Computed values

crystal & symmetry & case & method & remark & result & expt. \\
\hline
tetragonal Au4SrAs4 & I4/m & - & SOGGA & - & D(E) averaged from about 0.2 eV below to about 0.2 eV above EF 0.258 states/eV per atom & - \\
orthorhombic Au7PtSc & Imm2 & - & PBEsol & - & D(E) averaged from about 0.2 eV below to about 0.2 eV above EF 0.436 states/eV per atom & - \\
CuAl2-type Sn2Fe & - & - & PBEsol+SOC & - & D(E) averaged from about 0.2 eV below to about 0.2 eV above EF 0.536 states/eV per atom; largest local magnetic moment (spin contribution) 1.575 Bohr magnetons; maximum absolute site-resolved orbital moment m_orb 0.040 Bohr magnetons & ordered moment 1.6 μB (tetragonal, for Fe, neutron diffraction) \\
tetragonal NiPtCo2N & P4/mmm & at 10 GPa & WC & - & D(E) averaged from about 0.2 eV below to about 0.2 eV above EF 1.152 states/eV per atom; spin polarization ratio near the Fermi energy -56.80 %; largest local magnetic moment (spin contribution) 1.442 Bohr magnetons & - \\
cubic PbSnMo6 & Pm-3 & - & HSE06 & - & D(E) averaged from about 0.2 eV below to about 0.2 eV above EF 0.419 states/eV per atom & - \\
tetragonal Ni2Co2Fe3Mn3 & P4mm & -0.75% biaxial strain in the (001) plane & SOGGA & doubtful & D(E) averaged from about 0.2 eV below to about 0.2 eV above EF 1.335 states/eV per atom; spin polarization ratio near the Fermi energy 19.71 %; largest local magnetic moment (spin contribution) 2.251 Bohr magnetons & - \\
Ti2Sb2TeSe & Imm2 & at 1.5 GPa & TASK & - & D(E) averaged from about 0.2 eV below to about 0.2 eV above EF 0.177 states/eV per atom & - \\
monoclinic MoCuSe3Te & Pm & - & r2SCAN+rVV10 & - & D(E) averaged from about 0.2 eV below to about 0.2 eV above EF 0.604 states/eV per atom & - \\
CoPtAs & F-43m & on the lattice of CoNiAs & HSE06 & - & D(E) averaged from about 0.2 eV below to about 0.2 eV above EF 0.323 states/eV per atom; spin polarization ratio near the Fermi energy 19.87 %; largest local magnetic moment (spin contribution) 1.222 Bohr magnetons & - \\
monoclinic Cu6Al & C2/m & - & HSE06 & - & D(E) averaged from about 0.2 eV below to about 0.2 eV above EF 0.227 states/eV per atom & - \\
tetragonal SnAu3 & I4/mmm & - & r2SCAN & - & D(E) averaged from about 0.2 eV below to about 0.2 eV above EF 0.261 states/eV per atom; ⟨vF⟩ 9.628 10⁵ m/s & - \\
monoclinic Ga2CuPt4La & C2/m & +0.75% biaxial strain in the (001) plane & r2SCAN & - & D(E) averaged from about 0.2 eV below to about 0.2 eV above EF 0.400 states/eV per atom; strain energy 1.557 meV/atom; ⟨σ∥⟩ (tension positive) 1.990 GPa & - \\
Ta3Hf2W3 & Immm & - & HSE06 & - & D(E) averaged from about 0.2 eV below to about 0.2 eV above EF 0.681 states/eV per atom & - \\
L12 Ir3Zr & Pm-3m & at 2 GPa & LDA & - & D(E) averaged from about 0.2 eV below to about 0.2 eV above EF 0.663 states/eV per atom; ⟨vF⟩ 5.416 10⁵ m/s; polycrystalline shear modulus in the Voigt-Reuss-Hill approximation 176.4 GPa; E_VRH 447.7 GPa; elastic constant C11 477.7 GPa; elastic constant C12 245.4 GPa & - \\
A15 Nb & - & - & mTASK & - & D(E) averaged from about 0.2 eV below to about 0.2 eV above EF 1.219 states/eV per atom & - \\
tetragonal Al4Cr3 & I4/mmm & -1.6% biaxial strain in the (001) plane & SCAN+rVV10 & - & D(E) averaged from about 0.2 eV below to about 0.2 eV above EF 0.326 states/eV per atom; spin polarization ratio near the Fermi energy -19.10 %; largest local magnetic moment (spin contribution) 2.211 Bohr magnetons & - \\
hexagonal Al3PdRh2Zr3 & P-62m & - & WC & - & D(E) averaged from about 0.2 eV below to about 0.2 eV above EF 0.502 states/eV per atom & - \\
cubic Al4As3N & Pm-3m & on the lattice of Ga4As3N & r2SCAN & doubtful & D(E) averaged from about 0.2 eV below to about 0.2 eV above EF 0.354 states/eV per atom & - \\
tetragonal AgCu2Ga & P4/mmm & on the lattice of AuCu2Ag & PBEsol & - & D(E) averaged from about 0.2 eV below to about 0.2 eV above EF 0.304 states/eV per atom; ⟨vF⟩ 10.34 10⁵ m/s; polycrystalline shear modulus in the Voigt-Reuss-Hill approximation 27.86 GPa; E_VRH 76.92 GPa; elastic constant C11 145.8 GPa; elastic constant C12 69.32 GPa & - \\
tetragonal ordered Cd0.8Mg0.2O & I4/m & - & PBEsol & - & D(E) averaged from about 0.2 eV below to about 0.2 eV above EF 0.117 states/eV per atom & - \\
trigonal Cu6CAs2 & P-31m & at 10 GPa & r2SCAN & - & D(E) averaged from about 0.2 eV below to about 0.2 eV above EF 0.143 states/eV per atom & - \\
orthorhombic CuNiCoNb & Pmmm & - & HSE06 & - & D(E) averaged from about 0.2 eV below to about 0.2 eV above EF 0.859 states/eV per atom; ⟨vF⟩ 2.921 10⁵ m/s; polycrystalline shear modulus in the Voigt-Reuss-Hill approximation 41.97 GPa; E_VRH 118.1 GPa; νH 0.407; longitudinal sound speed in the polycrystalline material 5.364 km s⁻¹ & - \\
TiNi4Au & F-43m & - & SCAN & - & D(E) averaged from about 0.2 eV below to about 0.2 eV above EF 0.615 states/eV per atom & - \\
monoclinic SbTeSe3 & P21/m & at 6 GPa & PBEsol & - & D(E) averaged from about 0.2 eV below to about 0.2 eV above EF 0.236 states/eV per atom & - \\